* metathesis reaction AlH(CH3)Cl + AlH3 → AlH2Cl + AlH2(CH3) in the gas phase: ωB97X-D3(BJ) bond length r(Al–C) (reactant 1, reacting bond) 1.94 Å, Mayer bond order in reactant 1 of the Al–C bond involved in the reaction 1.10, net charge on the Al atom in reactant 1 by Hirshfeld partitioning 0.55 e, bond distance d(Al–H) (reactant 2, reacting bond) 1.59 Å, Mayer bond order of the reacting Al-H bond in the second reactant 0.95, q_Hirshfeld(Al) in reactant 2 0.49 e
* TaH2(CH3)Cl2···AlH2(CH3) product complex formed by gas-phase ligand exchange between TaH(CH3)2Cl2 and AlH3, S = 0: ωB97X-D3(BJ) Al-C bond distance (bond that forms during the reaction) 1.95 Å, bond order (Mayer) of the Al–C bond formed on going from reactants to products 1.09
* intermediate of the gas-phase ligand exchange PtH(CH3)2Cp + AlH3 → PtH2(CH3)Cp + AlH2(CH3), in the singlet state, with the new bonds and those yet to be cleaved: ωB97X-D3(BJ) Al-C bond distance (bond that forms during the reaction) 2.11 Å, bond order (Mayer) of the Al–C bond formed on going from reactants to products 0.64